Calculated properties

| Formula | Symmetry | Method | Result |
|---|---|---|---|
| Mg2VRh5B2 | #127 | r²SCAN | modulus of the vanadium nuclear quadrupole coupling e²Qq/h 4.41 MHz; highest V NQR frequency 0.944 MHz; V_zz(B) 0.15 ×10²¹ V/m²; EFG asymmetry parameter η at the B site 0.86; modulus of the boron nuclear quadrupole coupling e²Qq/h 0.151 MHz; highest B NQR frequency 0.084 MHz |
| Ca3Cu2Zn2P4 | #164 | r²SCAN | modulus of the zinc nuclear quadrupole coupling e²Qq/h 4.95 MHz; highest Zn NQR frequency 1.49 MHz |
| CrPd2Pt | #123 | r²SCAN | modulus of the palladium nuclear quadrupole coupling e²Qq/h 60.1 MHz; highest Pd NQR frequency 17.0 MHz |
| NaAsTeO6 | #163 | r²SCAN | modulus of the arsenic nuclear quadrupole coupling e²Qq/h 11.5 MHz; highest As NQR frequency 5.73 MHz; V_zz(Te) 4.93 ×10²¹ V/m²; EFG asymmetry parameter η at the Te site 0.00; V_zz(O) -11.8 ×10²¹ V/m²; EFG asymmetry parameter η at the O site 0.97 |